DFT results

rhombohedral BaPbBr (R-3m, No. 166) by SevenNet-0+D3(BJ) (machine-learned potential) => second-order elastic constant C44 13.68 GPa, νH 0.421
rhombohedral V4C3O (R-3m, No. 166) by MACE-MPA-0 (machine-learned potential) => second-order elastic constant C44 112.4 GPa, νH 0.289, isotropic aggregate VP 8.883 km/s, transverse wave speed cT in a polycrystalline solid 4.837 km/s, elastic Debye temperature θD 747.4 K
tetragonal Ta4W5 (I4/mmm, No. 139) by EAM (force field) => second-order elastic constant C44 122.6 GPa, νH 0.312, isotropic aggregate VP 4.665 km/s, transverse wave speed cT in a polycrystalline solid 2.440 km/s, elastic Debye temperature θD 318.1 K
rhombohedral WCo2Ni2Al5 (R3m, No. 160) by PET-OMat-S (machine-learned potential) => second-order elastic constant C44 59.42 GPa, νH 0.343, isotropic aggregate VP 5.717 km/s, transverse wave speed cT in a polycrystalline solid 2.797 km/s, elastic Debye temperature θD 401.2 K